Computed values

YAl3O6 (C2/m), (001) plane strained biaxially by -1.5%
functional: MACE-MPA-0 (machine-learned potential)
cell volume per atom: 11.4 Å3/atom

Janus PtSSe
functional: PBE+D3(BJ)
cell volume per atom: 18.4 Å3/atom